First-principles data

[r2SCAN+rVV10 shifted to the HSE06 gap] ordered Rb0.5Na0.5BCl4 (R-3m): direct optical absorption onset E_onset at 1 μm⁻¹ = 7.46 eV, calculated absorption edge offset above Eg = 0.51 eV, direct optical absorption onset E_onset at 10 μm⁻¹ = 7.82 eV, direct absorption coefficient at 589 nm = 0.00 per μm, ideal PCE at 0.5 μm absorber thickness (direct transitions only) = 0.0 %
[r2SCAN shifted to the HSE06 gap] calcium fluorotitanate (C2/m): direct optical absorption onset E_onset at 1 μm⁻¹ = 7.21 eV, calculated absorption edge offset above Eg = 0.13 eV, direct optical absorption onset E_onset at 10 μm⁻¹ = 7.59 eV, direct absorption coefficient at 589 nm = 0.00 per μm, ideal PCE at 0.5 μm absorber thickness (direct transitions only) = 0.0 %